* orthorhombic ordered AlP0.6As0.4 (1 0 0) surface (Imm2, no. 44), 7.9 Å thick film: HSE06@PBE E_vac − E_CBM 4.04 eV
* trigonal ordered Cd0.5Zn0.5O (11-20) surface (P3m1, no. 156), 10.1 Å thick film: r2SCAN meta-GGA calculated bandgap 0.97 eV